Simulation summary

Crystal; System; Theory; Remark; Net spin moment (charge state 0) [μB]
P_Si + H near the 4H-SiC/SiO2 interface (polar faces); 3.2 Å into the 4H-SiC from interface 1, the Si face, (0001), of 4H-SiC against SiO2; HSE06; one site in one model; 0.00